We ran r²SCAN (our DFT code, on a learned potential's structure, mesh ang: 32) on a Σ = 5 (310) coincidence-site-lattice boundary in Mo with O occupying interstitial void 1 in a 2-fold cell and found that its segregation energy per defect is -2.07 eV and its boundary energy is 0.81 J/m². When a Σ13(510) grain boundary in Cu, second form, with its tight atom taken out is calculated with r²SCAN (VASP, on a learned potential's structure, cutoff ev: 450, mesh ang: 32), the segregation energy per defect is -1.41 eV and the boundary energy is 0.954 J/m². We ran PET-MAD (a learned potential) on the vacancy-containing W Σ9(114) GB (host atom missing from the site with large free volume) and found that its segregation energy per defect is -3.16 eV and its excess volume is 0.329 Å. When the P-for-Si substitution at plane 3, site 1 (4-fold coordinated by Si) in a-Ti0.33Si0.67-on-Si contact sample 4 is calculated with r²SCAN (our DFT code, unrelaxed, k points: 4), the segregation energy from the bulk is -0.55 eV and the shift of the electron barrier is -0.782 eV. When the F2(HO)Si–OSiH3 molecular system is calculated with MP2 (Psi4, basis: jun-cc-pV(Q+d)Z), the reaction energy with a CF radical is -1.837 eV. When a Σ13(134) GB in Mo with O_i (site 3) + C_Mo (roomy site) + vacancy (tight site) is calculated with PET-MAD (a learned potential, grain ang: 13), the segregation energy per defect is -1.39 eV, the boundary energy is 0.77 J/m² and the excess volume is 1.15 Å. We ran DFT (r2SCAN) on the Rh Σ11(113) grain boundary with N at interstitial site 1 and found that its excess volume is 0.580 Å and its specific resistance is 0.541 fΩ m². We ran the mean of r²SCAN and BEEF-vdW on O adsorbed on monolayer Co on Cu(111) under -0.4% strain and found that its O adsorption energy at 1/4 ML is -2.94 eV and its energy of swapping the top two layers under oxygen is 0.57 eV/atom. When the As impurity occupying Si site 1 in the amorphous Ti0.50Si0.50 contact film on Si (sample 1, neighbouring atoms: 4 Ti and 1 Si) is calculated with a tunnelling model on HSE06 + SOC, the log10 of the contact resistivity in Ω cm² is -9.25. When the O/Ir(111) system at an applied strain of +2% is calculated with HSE06 (our DFT code, free layers: 2, k points: 16, layers: 6), the O adsorption energy at 1/4 ML is -1.78 eV and the change in work function at 1/4 ML is 0.23 eV. We ran DFT (r2SCAN) on the (10-15) ruthenium grain boundary containing an interstitial oxygen impurity in cavity 1 and found that its segregation energy per defect is -2.30 eV, its boundary energy is 0.79 J/m², its excess volume is 0.441 Å and its specific resistance is 0.846 fΩ m². When a Σ17(334) grain boundary in molybdenum containing an interstitial carbon impurity at site 1 is calculated with DFT (r2SCAN), the segregation energy per defect is -2.04 eV, the boundary energy is 0.91 J/m², the excess volume is 0.351 Å and the specific resistance is 0.853 fΩ m². When Ga diffusion along Si⁴⁺–O–Si⁴⁺ in a-SiO2 with one V_O (crossing 47, ∠Si–O–Si = 167°) is calculated with r²SCAN (VASP, on a learned potential's structure, spin orbit: False), the energy change in the hop is -1.06 eV. When the O/Re(0001) system at an applied strain of -1% is calculated with r²SCAN (our DFT code, free layers: 2, k points: 12, layers: 4, spin orbit: False), the O adsorption energy at 1/4 ML is -3.82 eV and the upright O vibration at 1/4 ML is 550 cm⁻¹. When O2 on an adsorbate-free rhodium monolayer supported on the iridium (111) surface is calculated with the mean of r²SCAN and BEEF-vdW (remark: may be unconverged), the work function before O2 arrives is 5.17 eV. When S migration along O–Si⁴⁺–S (path ending at S substituting for O) in amorphous SiO2 (model A, site 79, Si–O–Si angles 137° and 138°) is calculated with HSE06 (CP2K, on relaxed structures, arrangements: 3), the formation energy relative to the atom in crystalline Si is 0.68 eV. When the Si⁰–Si²⁺–O migration pathway for boron at the interface of (001)-oriented silicon with SiO2 (model B, entry 34: Si–Si = 2.34 Å, Si–O–Si = 145°) is calculated with HSE06 (CP2K, on relaxed structures, auxiliary basis: admm-tz2p), the formation energy relative to the atom in crystalline Si is 1.49 eV. We ran DFT (r2SCAN) on the (11-22) ruthenium grain boundary containing an interstitial carbon impurity in cavity 1 and found that its segregation energy per defect is -1.01 eV, its boundary energy is 0.1 J/m² and its excess volume is 0.290 Å. When the As dopant occupying void site 1, surrounded by 1 Ti, 3 Ge and 4 Si atoms, in the film of amorphous-Ti0.50(Si,Ge)0.50-on-Si0.5Ge0.5 contact sample 14 is calculated with HSE06 (VASP, unrelaxed, k points: 2), the segregation energy from the bulk is 3.79 eV and the shift of the electron barrier is 0.077 eV. When the B_Si impurity at film site 1 in wide sample 4 of the Si/a-Ti0.50Si0.50 interface (local coordination 2 Ti + 4 Si) is calculated with a tunnelling model on HSE06 + SOC, the log10 of the contact resistivity in Ω cm² is -8.07. We ran r²SCAN (our DFT code, on a learned potential's structure, grain ang: 15, mesh ang: 32, relaxed ang: 11) on a Σ11(332) grain boundary in Rh, second form, with C in hole 1 and H in hole 2 and S for its roomy atom and C for its tight atom and found that its segregation energy per defect is -0.32 eV and its boundary energy is 0.88 J/m².